Calculated properties

[DFT-r2SCAN] β-Ga2O3, S-on-O substitution, O site type: 3 × Ga at mean 1.91 Å, spin polarization 0 μB at q = +2 and 1 μB at q = +1 (remark: one charge is never the lowest (negative U); one vibration describes it poorly; from an extrapolated curve; such barriers missed their lab check, and real ones can be far lower): classical capture barrier from the configuration-coordinate curves (electron capture at charge +2) = 0.03 eV, Marcus capture barrier (electron capture at charge +2) = 0.00 eV
[r²SCAN+rVV10 on rev-vdW-DF2 geometries] bare (10-10)-oriented GaN surface, ordered monolayer of the amine C18H39N (R-NH2 → RNH2*, R = octadecyl), coverage 2.43 molecules nm⁻², 2 per surface cell (remark: this kind of calculation missed its lab check; such changes were mostly too negative; protons moved, so the layer isn't quite the equation's product): change in work function on coating (the step in the vacuum level, with no band bending) = -0.49 eV
[rev-vdW-DF2 on r²SCAN+rVV10 geometries] phosphosilicate glass with one P to eight Si (modelled as Si32P4O74), reaction P-O + H2S → P-SH + H-O of one molecule with one P-O bond, at one 1.58 Å bond picked as typical, with the attacked P bonded to 4 O, and the leaving O to 2 P at an angle of 132° to the bond (remark: not checked against measurements; the glass is a bond-switching model): energy of the molecule beside the bond before it reacts (relative to the free gas and the empty glass) = 0.46 eV
[r²SCAN+rVV10] single gold adatom supported on monolayer HfS2 in the 1T phase (remark: may depend on the cell and k-mesh): distance to the nearest S atom (at its lowest site) = 2.26 Å, height above the clean surface's outermost atom (at its lowest site) = 0.71 Å, Bader charge (at its lowest site) = 0.05 e, magnitude of its Hirshfeld spin moment (at its lowest site) = 0.00 μB
[HISS] 4H-SiC [P6_3mc], interstitial C adjacent to a Mg-on-Si substitution, at a cubic (k) Si lattice site, total spin moment 1 μB in the -1 charge state and 0 μB in the -2 charge state (remark: this method missed its lab check): transition level above valence band (-1/-2) = 2.86 eV, transition level below conduction band (-1/-2) = 0.82 eV
[DFT-HSE06] oxygen-vacancy–sulfur complex near the interface of an amorphous Al2O3 film on amorphous SiO2, in the amorphous Al2O3, 0.6 Å away from interface 1 (remark: one site in one model; its depth differs with its charge): net spin moment (charge state +2) = 0.00 μB, length of the S atom's shortest bond, to O (charge state +2) = 1.685 Å, intrinsic atomic orbital (IAO) charge of the S atom (charge state +2) = 0.13 e
[r²SCAN molecular dynamics] Mo(110), with half a layer of O in threefold hollows (2×1), one impact of a neutral 25 eV Ar atom, incident along the normal, aimed at a point 0.1 Å from the highest atom, which is O, on a line that passes 0.10 Å from O 1.1 Å above the top and 1.65 Å from Mo at the top, slab at 0 K, depths below the host's highest atom, negative above it (remark: one trajectory, not a mean): gain in potential energy (at 376.6 fs) = 11.67 eV
[DFT-HSE06] galena (PbS) [Fm-3m], interstitial Al (remark: a further charge may be stable; a lower state may be missing; this method missed its lab check): highest stable charge = 3 e, lowest stable charge = 0.00 e
[RPBE//rev-vdW-DF2] the reaction CHOH* → CH* + OH* on Mo/Si-terminated tetragonal MoSi2(110) (remark: not checked against measurements): reaction energy (each species adsorbed separately) = -1.87 eV
[rev-vdW-DF2] Zr_Si in RhSi(011) (MnP type, Si termination, depth 2.6 Å), indices refer to a cell with b < a < c (remark: this method missed its lab check on pure metals; reference state: a whole plane shifted sideways, so it may depend on the slab's size): segregation energy (from the like site 4.2 Å deep, negative if this site is favored) = -0.87 eV
[rev-vdW-DF2//r²SCAN+rVV10] amorphous Si3N4 surface with 4.3 F/nm² and 4.3 NH/nm², etch step (*N)SiF3 + H(g) → *N• + SiHF3(g) (H• breaking the last Si-N back bond, from the Si side; once the site has reacted with 2 HF), Si centre, initial bonds to F/F/F/N of 1.57/1.58/1.58/1.67 Å, 1.67 Å bond ruptured, surface supercell of 1.16 nm² (remark: not checked against measurements; one patch of a glass that a learned potential made; one site of one small amorphous model; the surface is metastable, as it has a lower form): adsorption energy before reaction (negative if bound) = -0.10 eV
[DFT-PBEsol] W diffusion along the (20-21)[1-210] symmetric tilt grain boundary in hcp Ru (remark: the same calculation in r2SCAN missed its lab check): segregation energy from its most stable site in bulk Ru (negative if bound) = -0.23 eV
[DFT-r2SCAN] amorphous oxide of In and Ga in the atomic ratio 1:5, O atom (bonded to 1 In and 2 Ga; 2.38 Å from the defect) at an O vacancy with one H 2.9 Å away (charge -1; as H on metal; the missing O was bonded to 4 Ga; the metals nearest to the vacant site are Ga at 1.4 Å, Ga at 1.5 Å, Ga at 2.4 Å, Ga at 3.5 Å and Ga at 3.8 Å) (remark: such values missed their lab check; a learned potential made the glass; metals trap two of the electrons, and in HSE06 such forms are almost never as stable as charge +1): quadrupole coupling C_Q of ¹⁷O = 4.89 MHz, field-gradient asymmetry η = 0.72
[rev-vdW-DF2//r²SCAN+rVV10] RuO4 on Si(100)-(2×1) with each dimer atom capped by a single F, 0.85 intact molecules per nm² (remark: not checked against measurements; at best metastable, as a reacted form is lower in r2SCAN+rVV10): adsorption energy (negative if bound) = -0.39 eV
[DFT-HSE06] AlN, Y-on-Al substitution adjacent to a Be-on-Al substitution, lowest formation energy configuration for each q (remark: not checked against measurements): relaxation volume (charge -1, Fermi level at the valence band top) = 8.5 Å³, relaxation volume (charge -1, Fermi level at the conduction band bottom) = 1.5 Å³, slope of the formation energy with tensile biaxial strain in the (001) plane (charge -1, Fermi level at the valence band top) = -353 meV/%, slope of the formation energy with tensile strain under uniaxial stress along [100] (charge -1, Fermi level at the valence band top, minimum over orientations) = -132 meV/%, slope of the formation energy with tensile strain under uniaxial stress along [100] (charge -1, Fermi level at the valence band top, maximum over orientations) = -113 meV/%
[DFT-HSE06] monoclinic ZrO2 [P2_1/c], Mg-on-Zr substitution adjacent to a Cl-on-O substitution, charge 0, spin 1/2, on the O site with 3 Zr at a mean 2.09 Å, about C1 symmetry, nucleus: O with 3 Zr at 2.05 to 2.13 Å, 2.69 Å from the atom with the most spin (remark: this charge is never the stable one): principal ¹⁷O hyperfine value (smallest in size) = -0.48 MHz, principal ¹⁷O hyperfine value (middle in size) = -0.85 MHz, principal ¹⁷O hyperfine value (largest in size) = -16.8 MHz, core-polarization part of the isotropic ¹⁷O hyperfine coupling = 4.39 MHz
[DFT-r2SCAN] m-HfO2, Si-on-Hf substitution adjacent to a Nb-on-Hf substitution, N↑ − N↓ equivalent to 1 μB at q = +2 and 0 μB at q = +1 (remark: the same atoms are lower as another defect; one charge would lose its carrier to a band; the host itself traps this carrier about as well; this method missed its lab check): transition level above valence band (+2/+1) = -0.13 eV, transition level below conduction band (+2/+1) = 4.72 eV
[optB88-vdW on rev-vdW-DF2 geometries] bare (110)-oriented RuAl surface, ordered monolayer of the thiol C6H6S (R-SH → RS* + ½ H2, R = phenyl), coverage 3.99 molecules nm⁻², 2 per surface cell (remark: this kind of calculation missed its lab check; r2SCAN+rVV10's magnetism here may be an artefact; such changes were mostly too negative; noisy by about 0.05 eV; a ring has leant over, and binds through its carbons): change in work function on coating = -1.59 eV
[HSE06 ΔSCF on r²SCAN+rVV10 geometries] low-cristobalite SiO2 (101) facet terminated by single silanols at 4.9/nm², N atom (in C6H18MoN3; bonded to 2 C and Mo; accepting an H bond from O; one of 3 alike) of the adsorbed product of the step O-H* + Mo(NMe2)4 → O-Mo(NMe2)3* + HNMe2, areal coverage of 0.61 per square nanometer (remark: its lab check passed, but had no case like this; the product may have lower forms): core-level N 1s binding energy (from the vacuum level of the adsorbate-free surface, calibrated to one measured line) = 403.87 eV
[DFT-r2SCAN] amorphous oxide of In and Zn in the atomic ratio 5:1, In atom (bonded to 6 O; to 7 O without the defect; 3.69 Å from the defect) at an O vacancy holding one H (charge +1; as H on metal; the missing O was bonded to 1 In and 2 Zn; nearest metals Zn at 1.8 Å, Zn at 1.9 Å, In at 2.0 Å, In at 3.2 Å and In at 3.7 Å) (remark: such values missed their lab check, which had only other elements; a learned potential made the glass; the sign means little, as η is near 1): quadrupole coupling C_Q of ¹¹⁵In = -243 MHz, field-gradient asymmetry η = 0.99
[HSE06-D3(BJ)] bare MgO(100) surface with no adsorbates, band of the Si-C stretch of CH3 bonded to Mg and Si (mixed with the symmetric Si-C stretch of CH3 bonded to Si; one mode per cell) at the reacting site after the step SiMe3(NMe2) → SiMe3* + NMe2*, computational cell 1.4 nm² in area (remark: the product may have lower forms): mean length of the stretching bonds = 1.907 Å
[r²SCAN+rVV10] hydroxyl-terminated bixbyite In2O3(111) with 3.4 bridging OH groups per square nanometer, surface O atom (bonded to H and In, and to Si of the adsorbate; 0.8 Å above the adsorbate-free surface's top heavy atom) beside the adsorbed product of the step O-H* + Si2Cl6 → O-Si(SiCl3)Cl2* + HCl (SiCl3 = trichlorosilyl), areal coverage of 0.56 per square nanometer (remark: the product may have lower forms): bond length O-H = 0.97 Å, bond length O-In = 2.21 Å, bond length O-Si (to the adsorbate) = 1.83 Å
[DD-r²SCAN] rutile GeO2, Cd-on-Ge substitution, N↑ − N↓ equivalent to 1 μB at q = -1 and 0 μB at q = -2 (remark: from an extrapolated curve; such barriers missed their lab check, and real ones can be far lower): classical capture barrier from the configuration-coordinate curves (hole capture at charge -2) = 0.49 eV
[r²SCAN+rVV10 + harmonic transition-state theory on rescaled rev-vdW-DF2 geometries and vibrations] C diffusion away from the bulk at the Si-terminated ZrSi2(021) surface, axes c < a < b, 1.6 C atoms/nm², from its most stable site 2.58 to 5.16 Å deep to that up to 2.58 Å deep (remark: not checked against measurements): log10 of the rate constant in s⁻¹ (200 °C) = 3.8, log10 of the rate constant in s⁻¹ (300 °C) = 5.4, log10 of the rate constant in s⁻¹ (400 °C) = 6.6
[CCSD(T)//ωB97X-D3(BJ)] vapor-phase ligand metathesis of WOF4 with Al(CH3)2Cl giving WOClF3 and Al(CH3)2F (remark: not checked against measurements): reaction enthalpy at 298 K = -1.2 kJ/mol
[rev-vdW-DF2] reaction Ni(EtCp)2(g) + SiCl4(g) + H2(g) → NiSi(s) + 2 cyclo[C(CHCH3)CHCHCHCH](g) + 4 HCl(g) (remark: this method missed its lab check, putting depositions too far uphill): electronic reaction energy = 3.38 eV, reaction free energy with each gas at 1 bar (200 °C) = 0.90 eV, reaction free energy with each gas at 1 bar (300 °C) = 0.44 eV, reaction free energy with each gas at 1 bar (400 °C) = -0.02 eV
[HSE06 on r²SCAN+rVV10 geometries] layered hexagonal AlN co-doped with 16.7 cat% Zn and 16.7 cat% Zr, held flat, lattice-matched in plane to wurtzite (0001), biaxially strained by 0%, one SQS supercell (Al32Zn8Zr8N48) (remark: not checked against measurements): highest filled level relative to the wurtzite film's (aligned at the anions) = 0.56 eV, lowest empty level relative to the wurtzite film's (aligned at the anions) = -0.51 eV
[DFT-HSE06] N_O defect near the interface between amorphous Al2O3 and the amorphous InGa3Zn2O8 beneath it, at a depth of 6.3 Å in amorphous InGa3Zn2O8 from interface 1, with 1 Ga, 2 In and 1 Zn nearest neighbors (remark: one site in one model; includes a wider rearrangement of the stack; not converged with the cell's size; its depth differs with its charge; this method missed its lab check): effective correlation energy U (charge +1) = 0.20 eV
[PBEsol on r²SCAN geometries] TiN [Fm-3m], Rh diffusing by the vacancy mechanism, substituting for N, as a complex with a vacant N site (remark: the same calculation in r2SCAN missed its lab check): activation energy of diffusion at a fixed vacancy concentration = 3.30 eV
[CCSD(T)//ωB97X-D3(BJ)] gas-phase proton-transfer reaction PtCl2(CO)2 + CH3SH → Pt(CH3S)Cl(CO)2 + HCl (remark: the same calculation in ωB97M-V missed its lab check on transition metals' reaction enthalpies): reaction enthalpy at 298 K = -7.7 kJ/mol
[PBEsol ΔSCF on r²SCAN+rVV10 geometries] InP(110) (clean surface), Cl atom (in Cl3Si; bonded to Si; one of 3 alike) of reacted SiCl4 (split into Cl3Si (on P) and Cl (on In)), areal coverage of 0.68 per square nanometer (remark: its lab check passed, but had no case like this; other products may be lower): core-level Cl 2p3/2 binding energy (from the vacuum level of the adsorbate-free surface, calibrated to one measured line) = 204.98 eV
[DFT-r2SCAN] Cu [Fm-3m], Rh-H pair (Rh on Cu's site and interstitial H), 108-site supercell, 3.18 Å apart, sharing 3 host neighbours, H beside 6 Cu: shortest H-Cu distance = 1.80 Å